Computed values

We ran CHGNet 0.3.0 (machine-learned potential) on orthorhombic strontium iron oxide SrFe₂O₃ (space group Cmmm) (remark: doubtful: it relaxed to a cell whose proportions differ from the given one's by over 8%) and found that its lowest zone-centre optic mode frequency (negative when imaginary) is -68.77 cm-1.
When monoclinic Co₂Ag₃Cu intermetallic (space group P2/m) is calculated with PET-OMat-S (machine-learned potential), the lowest zone-centre optic mode frequency (negative when imaginary) is 47.76 cm-1.
We ran DFT (r2SCAN) on Ti2CN (space group P4/mmm) and found that its lowest zone-centre optic mode frequency (negative when imaginary) is 292.6 cm-1.
We ran PBEsol+D3(BJ) on rhombohedral ordered AlSe₀.₅S₀.₅ (space group R3m) and found that its lowest zone-centre optic mode frequency (negative when imaginary) is 71.30 cm-1.
When orthorhombic ruthenium niobium nitride RuNbN₂ (space group Pmm2) is calculated with PET-OMAD-S (machine-learned potential), the lowest zone-centre optic mode frequency (negative when imaginary) is -53.49 cm-1.
We ran DFT-PBE on rhombohedral ZrSiC₂ (space group R3m) and found that its lowest zone-centre optic mode frequency (negative when imaginary) is 135.7 cm-1.
We ran DFT-PBE on rhombohedral ordered InP₀.₅Sb₀.₅ (space group R3m) (remark: doubtful: differences from other cells or methods may come from unequal k-meshes, smearings or other settings) and found that its lowest zone-centre optic mode frequency (negative when imaginary) is 40.62 cm-1.
We ran EAM (force field) on orthorhombic Fe₁₄CoNi intermetallic (space group Cmmm) and found that its lowest zone-centre optic mode frequency (negative when imaginary) is 81.16 cm-1.